Zn5CdS2Se4 in P1, #1
functional: HISS+SOC
average volume per atom: 22.5 A^3/atom